Crystal, Space group, lab value, Theory, Remark, Formation energy per atom [eV per atom]
rhombohedral CdGa4Bi4Se, R3m, -, HSE06, -, -0.2
HfZr3Zn4, Im-3m, -, MACE-MPA-0 (machine-learned potential), -, -0.3
trigonal BaScMg2In2, P-3m1, -, r2SCAN, -, -0.4
rhombohedral CsK3BeBi2, R3m, -, PET-OMat-S (machine-learned potential), -, -0.2
orthorhombic Y2PtCu, Amm2, -, r2SCAN+SOC, -, -0.8
tetragonal NbVRu2, P4/mmm, -, MACE-MPA-0 (machine-learned potential), -, -0.2
RbKNaP, P63mc, -, HSE06, -, -0.3
rhombohedral InGa2AlAs4, R3m, -, PBEsol, -, -0.3
tetragonal Ti2ZnGe, P4/mmm, -, LDA, -, -0.5
cubic Mg6NPBi2, Fm-3m, -, SevenNet-l3i5 (machine-learned potential), -, -0.5
rhombohedral HfTeH2, R3m, -, HSE06, -, -0.6
rhombohedral NaLaIn2I6, R3, -, PET-OMAD-S (machine-learned potential), -, -1.1
orthorhombic Ca6HfSe5S3, Fmm2, -, r2SCAN, -, -2.2
cubic NaLi3ZrSe4, P-43m, -, WC, -, -1.2
orthorhombic ordered Hg0.6Zn0.4Se, Imm2, -, AM05, doubtful: it includes the strain energy of another functional's geometry, -0.4
A15 Mo3Si, Pm-3n, formation enthalpy -116.4 kJ/mol (cubic), PET-OMAD-S (machine-learned potential), -, -0.4
monoclinic AlB5P5As, Pm, -, HSE06, doubtful: it includes the strain energy of another functional's geometry, -0.3
tetragonal WPtAl, P4/nmm, -, PBEsol, -, -0.3
cubic CsYRuH6, F-43m, -, RPA@r2SCAN, -, -0.2
Ag2PtPd, P4/mmm, -, MACE-MPA-0 (machine-learned potential), -, 0.0
tetragonal AuInSb2, P4/mmm, -, N12, -, 0.0
tetragonal CuAg2Sn, I4/mmm, -, PET-MAD-S 1.6 (machine-learned potential), -, 0.1
hexagonal ScZr5, P-62m, -, WC, doubtful: it includes the strain energy of another functional's geometry, 0.0
BaPdInZn2, I4mm, -, rev-vdW-DF2, -, -0.4